a shorted capacitor of wurtzite Al0.67Sc0.33N (0001) between Mo(110) electrodes (8 cation planes thick, ordered alloy with zigzag chains of the rarer cation, bcc Mo strained to fit the film, abrupt single-domain model, with 1 N removed and 1 O added for each outermost cation at its top interface, polarized away from the top interface) was studied in PBEsol on r2SCAN+rVV10 geometries (remark: not checked against measurements), where its out-of-plane electric field in the film (negative when opposite to the polarization) equals 2.5 MV/cm.